Relaxed structures from a DFT study of a free-standing (101) film of 6 cation layers cut from tetragonal (P42/nmc) ZrO2; indexed on a 3.6 × 3.6 × 5.2 Å cell, bare, doped with 2 Dy for Zr and 1 O vacancy per 45 Å² cell

They can include metastable forms, forms that only their symmetry keeps from distorting, and reference structures, such as a clean host or a free molecule. Many lattices were held, and may come from another functional. Learned potentials proposed many of the starting structures, and made any amorphous part.

A film (2 Dy, 47 O and 22 Zr atoms), relaxed in r2SCAN+rVV10:
71
Lattice="7.1895 0 0 3.5947 6.3247 0 0 0 30.6" pbc="T T F"
O 3.606 0.251 7.012
O 7.186 0.254 7.015
O 8.954 3.748 7.216
O 5.358 3.752 7.216
Zr 3.568 4.697 7.834
Zr 7.162 4.698 7.835
Zr 1.733 1.444 7.953
Zr 5.33 1.432 7.952
O 3.55 2.324 8.519
O 7.146 2.327 8.519
O 5.378 5.889 8.767
O 8.971 5.883 8.775
O 3.578 4.478 9.921
O 7.165 4.478 9.924
O 1.756 1.696 10.176
O 5.351 1.696 10.176
Zr 3.553 2.592 10.771
Zr 7.147 2.591 10.775
Zr 5.356 5.717 10.824
Zr 8.951 5.715 10.832
O 3.56 0.269 11.408
O 7.154 0.267 11.405
O 5.366 3.821 11.674
O 8.961 3.822 11.678
O 3.57 2.395 12.865
O 7.155 2.392 12.867
O 5.359 5.962 13.157
O 8.952 5.969 13.171
Zr 3.555 0.52 13.743
Zr 7.16 0.515 13.749
Zr 5.357 3.662 13.75
Zr 8.958 3.662 13.769
O 3.569 4.519 14.351
O 7.153 4.516 14.352
O 1.769 1.784 14.631
O 5.355 1.787 14.647
O 3.512 0.335 15.818
O 7.199 0.34 15.813
O 5.365 3.921 16.144
O 8.96 3.911 16.103
Zr 1.771 1.587 16.709
Zr 5.365 1.663 16.714
Zr 3.566 4.789 16.724
Zr 7.173 4.787 16.688
O 3.552 2.46 17.326
O 7.181 2.472 17.335
O 8.962 6.06 17.486
O 5.322 6.088 17.674
O 3.472 4.608 18.791
O 7.213 4.656 18.76
O 5.375 1.814 19.04
O 1.766 1.864 19.269
Zr 8.954 5.896 19.524
Zr 7.137 2.79 19.682
Zr 3.611 2.731 19.754
Zr 5.374 5.922 19.816
O 3.676 0.406 20.41
O 5.377 3.935 20.411
O 7.027 0.359 20.481
O 8.895 4.224 20.698
O 7.221 2.609 21.72
O 3.518 2.665 21.794
O 5.35 5.967 21.944
Dy 5.395 3.774 22.609
Zr 7.262 0.695 22.675
Zr 8.927 3.69 22.691
Dy 3.506 0.646 22.807
O 3.234 5.005 23.231
O 5.504 1.459 23.346
O 7.37 4.779 23.353
O 1.648 1.751 23.588

A film (2 Dy, 47 O and 22 Zr atoms), relaxed in r2SCAN+rVV10:
71
Lattice="7.1895 0 0 3.5947 6.3247 0 0 0 30.7" pbc="T T F"
O 7.382 1.026 7.005
O 5.591 4.057 7.083
O 3.621 0.585 7.304
O 9.018 3.778 7.321
Zr 1.856 1.712 7.932
Zr 7.258 4.892 7.913
Zr 5.607 1.607 8.006
Zr 3.769 4.707 8.03
O 3.914 2.798 8.612
O 9.369 6.014 8.608
O 5.261 5.936 8.813
O 7.116 2.746 8.862
O 2.018 1.815 10.02
O 7.399 5.038 9.967
O 5.336 1.551 10.278
O 3.54 4.688 10.262
Zr 3.685 2.68 10.877
Zr 7.276 2.672 10.91
Zr 5.481 5.858 10.872
Zr 9.079 5.859 10.87
O 7.427 0.676 11.479
O 5.653 3.865 11.487
O 3.481 0.526 11.759
O 8.855 3.715 11.755
O 3.796 2.792 12.951
O 9.185 5.971 12.958
O 5.256 5.739 13.245
O 7.047 2.555 13.254
Zr 3.614 0.53 13.828
Zr 5.412 3.743 13.832
Zr 9.002 3.699 13.837
Zr 7.211 0.557 13.857
O 1.994 1.708 14.443
O 7.377 4.866 14.424
O 5.213 1.496 14.738
O 3.417 4.659 14.706
O 7.365 0.561 15.92
O 5.515 3.84 15.897
O 3.371 0.381 16.236
O 8.782 3.588 16.192
Zr 5.301 1.504 16.794
Zr 1.758 1.596 16.803
Zr 3.571 4.7 16.778
Zr 7.132 4.716 16.823
O 3.711 2.708 17.368
O 9.12 5.846 17.442
O 6.947 2.492 17.563
O 5.134 5.6 17.79
O 1.831 1.698 18.857
O 7.293 4.669 18.908
O 5.153 1.436 19.116
O 3.3 4.526 19.379
Zr 7.083 2.507 19.612
Zr 8.852 5.781 19.771
Zr 3.459 2.508 19.9
Zr 5.281 5.586 19.906
O 3.36 0.349 20.502
O 7.203 0.616 20.535
O 5.514 3.568 20.518
O 8.486 3.264 20.852
O 8.985 5.619 21.808
O 3.519 2.562 21.932
O 5.205 5.619 22.034
Dy 3.515 0.366 22.706
Zr 7.064 0.243 22.761
Zr 8.927 3.597 22.819
Dy 5.233 3.597 22.923
O 5.539 1.42 23.404
O 1.377 1.622 23.354
O 7.232 4.447 23.486
O 3.354 4.674 23.695

A film (2 Dy, 47 O and 22 Zr atoms), relaxed in r2SCAN+rVV10:
71
Lattice="7.1895 0 0 3.5947 6.3247 0 0 0 30.5" pbc="T T F"
O 3.535 0.254 6.991
O 7.143 0.257 7.002
O 5.358 3.745 7.2
O 8.962 3.755 7.195
Zr 3.56 4.697 7.813
Zr 7.157 4.7 7.817
Zr 1.786 1.429 7.93
Zr 5.385 1.447 7.938
O 3.568 2.32 8.511
O 7.171 2.337 8.489
O 8.939 5.887 8.748
O 5.36 5.883 8.752
O 3.563 4.483 9.896
O 7.151 4.479 9.912
O 5.379 1.699 10.149
O 1.763 1.686 10.158
Zr 3.567 2.589 10.75
Zr 7.169 2.593 10.75
Zr 5.363 5.714 10.813
Zr 8.96 5.708 10.805
O 3.573 0.286 11.363
O 7.154 0.255 11.41
O 8.972 3.819 11.648
O 5.345 3.811 11.654
O 7.183 2.4 12.83
O 3.548 2.396 12.865
O 8.937 5.936 13.148
O 5.382 5.961 13.126
Zr 3.567 0.516 13.71
Zr 7.154 0.509 13.724
Zr 5.357 3.652 13.732
Zr 8.956 3.655 13.749
O 3.581 4.548 14.296
O 7.141 4.482 14.389
O 1.723 1.752 14.616
O 5.412 1.776 14.586
O 3.604 0.359 15.745
O 7.116 0.323 15.836
O 5.311 3.844 16.118
O 9.005 3.899 16.052
Zr 1.769 1.585 16.668
Zr 5.364 1.609 16.681
Zr 3.567 4.77 16.687
Zr 7.154 4.763 16.664
O 7.19 2.517 17.239
O 3.536 2.408 17.38
O 5.459 6.02 17.475
O 8.833 5.999 17.505
O 7.229 4.566 18.847
O 3.495 4.728 18.769
O 5.515 1.668 19.008
O 1.613 1.732 19.258
Zr 8.958 5.816 19.538
Dy 3.578 2.66 19.731
Zr 7.116 2.706 19.745
Dy 5.332 5.856 19.686
O 5.372 3.808 20.55
O 6.896 0.245 20.74
O 3.79 0.354 20.652
O 8.966 4.035 20.777
O 7.069 2.573 21.942
O 3.703 2.587 22.103
O 5.386 5.833 22.087
Zr 5.384 3.861 22.509
Zr 7.216 0.548 22.717
Zr 3.517 0.579 22.697
Zr 8.98 3.6 22.738
O 3.397 4.811 23.318
O 7.351 4.778 23.304
O 5.372 0.907 23.439
O 1.757 1.615 23.509

A film (2 Dy, 47 O and 22 Zr atoms), relaxed in r2SCAN+rVV10:
71
Lattice="7.1895 0 0 3.5947 6.3247 0 0 0 30.5" pbc="T T F"
O 3.585 0.286 7.003
O 7.162 0.284 6.999
O 5.39 3.788 7.197
O 8.983 3.773 7.205
Zr 3.591 4.728 7.819
Zr 7.182 4.727 7.819
Zr 1.808 1.479 7.941
Zr 5.401 1.454 7.935
O 3.601 2.36 8.503
O 7.186 2.356 8.505
O 5.38 5.917 8.751
O 8.979 5.912 8.758
O 3.584 4.511 9.909
O 7.186 4.511 9.906
O 1.799 1.73 10.151
O 5.392 1.715 10.164
Zr 3.599 2.622 10.753
Zr 7.187 2.621 10.753
Zr 5.39 5.741 10.806
Zr 8.986 5.743 10.821
O 3.584 0.299 11.393
O 7.196 0.302 11.391
O 5.389 3.85 11.648
O 8.98 3.841 11.66
O 3.608 2.428 12.851
O 7.17 2.428 12.853
O 8.986 5.998 13.127
O 5.389 5.969 13.154
Zr 3.589 0.544 13.724
Zr 7.191 0.544 13.724
Zr 5.39 3.691 13.745
Zr 8.984 3.673 13.741
O 3.574 4.552 14.342
O 7.205 4.555 14.339
O 1.797 1.801 14.602
O 5.387 1.783 14.605
O 3.579 0.378 15.806
O 7.201 0.38 15.804
O 5.391 3.917 16.024
O 8.983 3.883 16.12
Zr 1.795 1.637 16.718
Zr 5.389 1.625 16.65
Zr 3.597 4.793 16.669
Zr 7.182 4.793 16.67
O 3.643 2.53 17.308
O 7.136 2.529 17.31
O 5.388 5.967 17.458
O 8.987 6.046 17.505
O 3.57 4.792 18.808
O 7.21 4.793 18.807
O 1.796 1.637 18.942
O 5.39 1.561 19.283
Zr 5.39 5.883 19.515
Zr 8.986 5.858 19.594
Dy 3.57 2.695 19.752
Dy 7.209 2.695 19.752
O 8.984 3.943 20.522
O 0.225 0.329 20.668
O 3.365 0.328 20.669
O 5.39 4.053 20.753
O 8.985 5.941 21.989
O 3.432 2.632 22.077
O 7.35 2.632 22.078
Zr 8.985 3.977 22.498
Zr 3.644 0.628 22.69
Zr 7.137 0.628 22.69
Zr 5.39 3.656 22.728
O 3.741 4.853 23.289
O 7.04 4.852 23.289
O 1.796 0.85 23.429
O 5.39 1.677 23.501

A film (2 Dy, 47 O and 22 Zr atoms), relaxed in r2SCAN+rVV10:
71
Lattice="7.1895 0 0 3.5947 6.3247 0 0 0 30.6" pbc="T T F"
O 3.256 0.314 6.981
O 9.035 3.974 7.231
O 7.186 0.45 7.277
O 5.334 3.784 7.309
Zr 3.571 4.763 7.901
Zr 1.844 1.4 8.042
Zr 7.213 4.86 7.968
Zr 5.564 1.713 8.11
O 7.275 2.662 8.598
O 3.611 2.389 8.679
O 8.75 6.08 8.819
O 5.479 5.884 8.927
O 3.466 4.682 9.92
O 5.554 1.763 10.242
O 7.232 4.633 10.209
O 1.712 1.693 10.252
Zr 3.595 2.682 10.79
Zr 7.255 2.738 10.929
Zr 8.991 5.8 10.901
Zr 5.438 5.826 10.996
O 3.621 0.558 11.451
O 5.213 3.846 11.634
O 7.205 0.331 11.671
O 9.152 3.801 11.67
O 3.611 2.544 13.037
O 7.192 2.864 13.086
O 5.701 5.713 13.29
O 8.712 5.706 13.284
Zr 5.285 3.648 13.801
Zr 9.118 3.644 13.815
Dy 7.192 0.541 13.916
Zr 3.621 0.646 13.874
O 3.603 4.648 14.449
O 1.865 1.708 14.697
O 5.353 1.722 14.698
O 3.638 0.182 15.865
O 8.744 3.948 15.917
O 5.662 3.985 15.888
O 7.195 0.506 16.107
Dy 3.612 4.736 16.791
Zr 5.444 1.52 16.855
Zr 1.733 1.556 16.851
Zr 7.196 4.771 16.984
O 3.602 2.463 17.263
O 7.184 2.546 17.543
O 5.465 6.001 17.755
O 8.941 5.983 17.764
O 7.195 4.612 19.045
O 3.613 4.585 19.052
O 1.826 1.83 19.155
O 5.366 1.819 19.159
Zr 3.597 2.686 19.804
Zr 7.19 2.672 19.83
Zr 5.39 5.786 19.874
Zr 8.99 5.787 19.88
O 7.189 0.438 20.433
O 3.595 0.399 20.486
O 5.452 3.889 20.73
O 8.953 3.891 20.727
O 3.609 2.54 21.852
O 7.209 2.494 21.915
O 9.006 6.05 22.098
O 5.37 6.054 22.097
Zr 7.177 0.61 22.679
Zr 3.583 0.65 22.678
Zr 5.4 3.693 22.81
Zr 8.994 3.692 22.808
O 3.6 4.641 23.438
O 7.194 4.657 23.418
O 1.874 1.798 23.619
O 5.368 1.794 23.613

A film (2 Dy, 47 O and 22 Zr atoms), relaxed in r2SCAN+rVV10:
71
Lattice="7.1895 0 0 3.5947 6.3247 0 0 0 30.9" pbc="T T F"
O 9.078 4.18 6.999
O 3.728 0.624 7.255
O 5.376 3.591 7.326
O 7.164 0.541 7.355
Zr 5.416 1.63 7.925
Zr 3.557 4.74 8.021
Zr 1.853 1.361 8.13
Zr 7.382 4.72 8.053
O 7.553 2.76 8.723
O 5.541 5.761 8.689
O 3.342 2.703 8.772
O 8.962 5.73 8.962
O 5.499 1.794 9.938
O 3.761 4.776 10.174
O 1.744 1.372 10.295
O 7.114 4.65 10.317
Zr 3.656 2.584 10.837
Zr 7.211 2.591 10.908
Zr 5.459 5.69 10.953
Zr 9.029 5.667 11.026
O 3.813 0.581 11.542
O 9.108 3.631 11.541
O 7.004 0.53 11.732
O 5.331 3.528 11.712
O 3.54 2.506 13.105
O 5.645 5.672 13.114
O 7.257 2.848 13.225
O 8.696 5.513 13.287
Zr 3.634 0.546 13.833
Zr 5.291 3.563 13.827
Dy 7.225 0.478 13.949
Zr 9.094 3.526 13.885
O 3.599 4.599 14.476
O 5.365 1.643 14.662
O 1.917 1.497 14.762
O 5.701 4.075 15.831
O 7.527 6.229 15.777
O 8.731 3.72 16.019
O 7.191 0.431 16.181
Zr 5.319 1.278 16.816
Dy 3.625 4.607 16.768
Zr 1.619 1.624 16.896
O 3.6 2.31 16.969
Zr 7.177 4.682 17.068
O 6.955 2.508 17.583
O 5.641 6.079 17.836
O 8.965 5.779 17.86
O 4.004 4.239 18.913
O 1.798 2.219 19.052
O 5.144 1.662 19.221
O 7.207 4.532 19.243
Zr 7.002 2.481 19.767
Zr 5.281 5.552 19.859
O 7.169 0.341 19.968
Zr 3.493 2.662 20.048
Zr 8.804 5.9 19.952
O 3.333 0.441 20.574
O 5.466 3.671 20.917
O 9.39 4.188 20.981
O 7.655 2.294 21.746
O 5.353 0.239 22.101
O 5.117 5.912 22.122
O 3.623 2.486 22.202
Zr 3.294 0.458 22.686
Zr 8.999 3.58 22.903
Zr 5.205 3.819 22.942
Zr 7.084 0.786 23.01
O 7.212 4.749 23.296
O 3.423 4.701 23.669
O 1.839 1.618 23.8
O 5.945 2.2 23.901
